{"compound": "thermal ALD of Ru on Ru(0001) from Ru(EtCp)(dmpd), then O3, then H2", "system": "doses: 10 Pa for 2 s then 100 Pa for 10 s then 100 Pa for 10 s, with 5 s purges, dmpd: 2,4-dimethylpentadienyl", "method": "a mean-field microkinetic model on rev-vdW-DF2 (worse than guessing on published processes)", "remark": "this model missed its lab check; the model has no sink for the precursor's carbon, so any that stays limits growth; self-limited growth", "net number of Ru atoms deposited per unit area per cycle at 200 °C [atoms/nm²]": 0.15, "net number of Ru atoms deposited per unit area per cycle at 300 °C [atoms/nm²]": 1.3, "net number of Ru atoms deposited per unit area per cycle at 400 °C [atoms/nm²]": 1.3}